{"compound": "Sr_i in a-SiCN:H ([H] = 39 at.%)", "system": "averaged over cells with only the lowest-energy site of each counted", "method": "r2SCAN+rVV10 on r2SCAN geometries", "remark": "not checked against measurements; the glass is a bond-switching model; a charge between them is left out, as it didn't stay on the guest", "(2+/0) defect level above the top of the valence band [eV]": 1.51}
{"compound": "Zr on W's site in free-standing monolayer 2H-WS2", "method": "r2SCAN+rVV10", "remark": "such values missed their lab check", "(0/-) defect level above the top of the valence band [eV]": 0.69, "(0/-) defect level below the bottom of the conduction band [eV]": 1.29, "vacuum-referenced (0/-1) charge transition level [eV]": -5.27, "(-/2-) defect level above the top of the valence band [eV]": 1.76, "(-/2-) defect level below the bottom of the conduction band [eV]": 0.21, "vacuum-referenced (-1/-2) charge transition level [eV]": -4.19}
{"compound": "Sn on S's site in free-standing monolayer SnS (puckered)", "method": "HSE06 hybrid DFT", "remark": "an unsure charge correction; such values missed their lab check", "(-/2-) defect level above the top of the valence band [eV]": 1.97, "(-/2-) defect level below the bottom of the conduction band [eV]": 0.26, "vacuum-referenced (-1/-2) charge transition level [eV]": -3.24}
{"compound": "c-BN", "system": "Be incorporated on the B sublattice", "method": "HSE06 hybrid DFT", "remark": "may be too deep; the host's gap may be too narrow; a less sure level; not checked against measurements", "(0/-) defect level above the top of the valence band [eV]": 0.47, "(0/-) defect level below the bottom of the conduction band [eV]": 5.32, "observed": "BN (cubic, F-43m): defect level above the valence band 0.23 eV (single crystal, for Be, 298 to 873 K, acceptor, activation energy from resistance slope, resistance vs temperature); BN (zinc blende, F-43m): defect level above the valence band 0.3 eV (for Be, acceptor, activation energy, electrical measurements)"}